Simulation summary

Calculations on cobalt aluminum boride (Co4AlB) (space group I422) with vdW-DF yield a density of states within about 0.4 eV of the Fermi energy of 1.163 states/eV per atom, a DOS spin polarization near EF of -54.04 % and a largest on-site spin moment of 1.037 μ_B.
With PBEsol+DMFT, we obtain for the neutral point defect V_{S} (5-fold site) in La4 Mn1 O1 S6 (space group P63mc) (24 atoms/cell) (remark: not the ground state) a largest lasting magnetic moment of any d shell in the paramagnetic regime of 4.756 μ_B and a largest instantaneous d-shell magnetic moment of 4.784 μ_B.
Calculations on the (010) surface plane of barium iron nitride (BaFeN3) (space group C2/m) (4.4 Å thick film) with DFT-PBEsol yield a density of states within about 0.2 eV of the Fermi energy of 0.401 states/eV per atom, a DOS spin polarization near EF of -53.57 % and a largest on-site spin moment of 0.205 μ_B.
Calculations on the (11-20) surface of MnNiF6 (space group R-3) (9.9 Å film) with LDA+U (remark: doubtful: it includes the strain energy of another functional's geometry) yield an E_surf of 1.3 J/m^2.